DFT results

According to r2SCAN meta-GGA, oxygen vacancy in amorphous Ga–Zn–O (Ga:Zn = 1:1) (162-atom sample no. 5) (remark: a learned potential made the glass; not checked against measurements; the RPA puts such levels lower in energy; corrected for the glass's own relaxation) has a (+2/0) charge transition level below the conduction band minimum, between the most stable site of each charge state of -0.10 eV. At the r2SCAN meta-GGA level, interstitial hydrogen in amorphous indium gallium zinc oxide (In:Ga:Zn = 2:1:2) (mean over samples) (remark: a learned potential made the glass; not checked against measurements; the RPA puts such levels lower in energy) shows an energy below the CB edge at which the formation energies of the most stable +1 site and the most stable -1 site cross (hydride only for charge -1) of -1.21 eV. At the DD-PBE0 level, interstitial O in amorphous In-Ga-Zn oxide (In:Ga:Zn = 5:1:6) (at a site where it rests at charge 0 as a peroxide ion, with O bonded to Zn at 1.97 Å, Zn at 1.99 Å, and O bonded to In at 2.15 Å, In at 2.24 Å) (remark: a learned potential made the glass; not checked against measurements, and a related check on crystals missed; a single hole may be bound too weakly; one site in one model) shows a charge-state transition level (−1/0) under the CBM of 0.29 eV, a charge-state transition level (−2/−1) under the CBM of 1.21 eV, a charge-state transition level (−1/0) referenced to the VBM of 2.68 eV and a charge-state transition level (−2/−1) referenced to the VBM of 1.75 eV. According to HSE06 hybrid DFT, a single H trapped at an O vacancy in amorphous In–Ga–O with an In:Ga cation ratio of 1:1 (mean over 3 sites with 2 In + 1 Ga around the site) (remark: a learned potential made the glass; not checked against measurements; the RPA puts such levels lower in energy; some of its traps are shallow in r2SCAN, and may ionise in a larger cell) has a charge-state transition level (−1/+1) under the CBM of -0.73 eV and a (+1/-1) charge transition level below the conduction band minimum, after any downhill hop in each charge state of -0.87 eV.